Calculated properties

Pd on Ru's site in amorphous Ru50Zr50, mean over sites by RPBE on r²SCAN geometries (remark: not checked against measurements; a learned potential made the glass; sites were chosen for an easy hop of the host's atom) => attractive interaction energy with a neighbouring Ru vacancy (negative if repulsive) 0.00 eV, activation barrier for a jump into an adjacent vacant Ru site 0.75 eV
Li on Ru's site in amorphous Ru50Ti50, mean over sites by PBEsol on r²SCAN geometries (remark: not checked against measurements; a learned potential made the glass; sites were chosen for an easy hop of the host's atom) => attractive interaction energy with a neighbouring Ru vacancy (negative if repulsive) -0.28 eV